Formula; System; Method; Remark; Fermi-referenced Cu 2p3/2 XPS binding energy calibrated to a single measured peak [eV]; Cu 2p3/2 BE shift from the substrate signal [eV]
clean (111) surface of copper; "surface Cu atom (bonded to 9 Cu, and to N of the adsorbate; 0.1 Å above the adsorbate-free surface's top heavy atom) beside intact adsorbed 1,2,4-triazole, adsorbate coverage of 1.14 per nm²"; PBEsol ΔSCF on r2SCAN+rVV10 geometries; its lab check passed, but had no case like this; 932.62; -0.19